VHgSe2S, 2D slab, at the lattice parameters of HgPSe2S / DFT-PBEsol / IP 5.3 eV